Simulation summary

Within WC, the (001) surface of Al2GeO5 [Cmcm] (4.7 Å thick) is found to have a calculated smallest direct gap of 2.500 eV. Within HSE06, the (110) surface of YCuSi3 [P2/m] (8.4 Å film) is found to have a work function of 4.0 eV. Within BEEF-vdW, Zr2TiPt2Ni [P2_1/m] (remark: doubtful: it includes the strain energy of another functional's geometry) is found to have an energy of formation of -0.8 eV per atom. Within LDA+U, Pd substituting for Ni in HNiOCl [Cm] (1 in 9) is found to have a calculated gap between filled and empty levels of 0.681 eV. Within r2SCAN+rVV10, the (10-11) surface of ZrGe2O6 [P-31m] (12.4 Å thick) is found to have a calculated smallest direct gap of 3.827 eV. Within r2SCAN+rVV10, the (110) surface of NbVRu2 [P4/mmm] (6.2 Å thick) is found to have a work function of 4.8 eV. The (11-20) surface of ordered ScSe0.5S0.5 [R3m] (9.1 Å thick) was studied in PBEsol, where its surface energy equals 1.3 J/m². Within HSE06, ordered In0.25Ga0.25Al0.5P [I-42m] is found to have a calculated band gap of 2.3 eV. Zr2Fe3Si [P63/mmc] was studied in r2SCAN, where its net moment equals 0.7 μB per atom. Within HSE06+D3(BJ), a 2D sheet of Ta2W2O11 [R-3m] (layer number N = 1) is found to have an electron affinity of 5.7 eV. Within r2SCAN+SOC, Sn substituting for Ti (site 1 of 6) in Ti2CN [P3m1] (1 in 24) is found to have a density of states within about 0.4 eV of the Fermi level of 0.311 states/eV per atom. A sheet of TiSnS3Se [Cm] (2 layers) was studied in HSE06+D3(BJ) (remark: doubtful), where its electron affinity equals 6.3 eV. Within DD-r2SCANH, a neutral missing P atom (v_P) (next to 1 Al, 2 Ga and 1 In) in InGaAlP3 [P2_1] (simulation box of 24 atoms) is found to have a calculated widest gap near the Fermi level of 0.896 eV and a calculated gap between filled and empty levels of 0.000 eV. Sc2ZnAl3 [P6_3/mmc] was studied in PBEsol, where its elastic constant C33 equals 169.7 GPa, its elastic constant C44 equals 63.41 GPa, its Poisson's ratio (Hill average) equals 0.207, its longitudinal speed of sound in a polycrystal equals 6.908 km/s, its transverse speed of sound in a polycrystal equals 4.198 km/s and its elastic Debye temperature equals 533.6 K. Neutral antisite Zn on the Sn sublattice (Zn_Sn) in ordered Ba0.5Sr0.5ZnSi0.5Sn0.5 [P3m1] (simulation box of 24 atoms) was studied in PBEsol, where its density of states within about 0.4 eV of the Fermi level equals 0.424 states/eV per atom. Sc4Ir2CoNi [C2/m] was studied in r2SCAN, where its density of states within about 0.4 eV of the Fermi level equals 0.511 states/eV per atom. The (0001) surface of VPd3 [P6_3/mmc] (6.6 Å thick) was studied in HISS (remark: doubtful: the cells may be in different spin or electronic states, so their differences needn't come from the stated change), where its net moment equals 0.7 μB per atom. Within MACE-MPA-0 (machine-learned potential), Fe2Pt2PdNi2 [C2/m] is found to have a volume of 13 Å³ per atom. Within r2SCAN, a neutral missing In atom (v_In) in MgZr9In2 [P4/mmm] (simulation box of 24 atoms) is found to have a density of states within about 0.4 eV of the Fermi level of 1.053 states/eV per atom. Within PBEsol, ordered ZnS0.4Se0.2Te0.4 [Cm] is found to have a bulk modulus of 62 GPa. The (110) surface of SrMg2Y [P4/mmm] (5.6 Å film) was studied in LDA, where its density of states within about 0.2 eV of the Fermi level equals 1.090 states/eV per atom. A neutral missing O atom (v_O) in MgLa2MoO6 [R-3] (simulation box of 30 atoms) was studied in HSE06, where its density of states within about 0.4 eV of the Fermi level equals 0.006 states/eV per atom, its net spin moment of the cell equals 8 μB and its largest spin moment on one atom equals 1.861 μB. The (11-20) surface of wurtzite InBi (7.1 Å thick) was studied in PBEsol, where its calculated smallest direct gap equals 0.765 eV. The (111) surface of vacancy-ordered double perovskite K2TiCl6 (16.9 Å thick) was studied in TM, where its electron affinity equals 4.5 eV. Within MGGAC, the (010) surface of Nb5Co [Cmmm] (13.3 Å film) is found to have a density of states within about 0.2 eV of the Fermi level of 1.030 states/eV per atom. MgScCu2 [P6_3/mmc] was studied in PBEsol, where its energy of formation equals -0.2 eV per atom. Within PBEsol, Sc3Ga4Ge2 [P-62m] is found to have a density of states within about 0.2 eV of the Fermi level of 0.419 states/eV per atom, a shear modulus (Hill average) of 42.90 GPa, a Young's modulus (Hill average) of 110.7 GPa, an elastic constant C11 of 145.7 GPa, an elastic constant C12 of 71.04 GPa and an elastic constant C13 of 53.97 GPa. Within r2SCAN, a B atom occupying a N lattice site (B_N) (site 1 of 2) in Y5ZrN6 [C2/m] (1-in-18 replacement) is found to have a lattice constant a of 5.955 Å, a lattice constant b of 10.30 Å, a lattice constant c of 5.949 Å, a mean distance from the doped site to its 6 nearest neighbours of 2.466 Å and a change in volume per atom of 1.666 %. FrLi2As [Pmmn] was studied in TM, where its calculated smallest direct gap equals 0.420 eV. Within LAK, neutral antisite Se on the Mo sublattice (Se_Mo) (site 1 of 2) in a sheet of WMo2Se6 (vs. pure elements, 27 atoms/cell) (remark: doubtful: it includes the strain energy of another functional's geometry) is found to have a defect formation energy of 6.2 eV. Within OFR2, Eu [P63/mmc] is found to have a net moment of 7.4 μB per atom. Within PBEsol, ordered GaSc1.5Al0.5N2P [Cm] is found to have a volume of 16 Å³ per atom.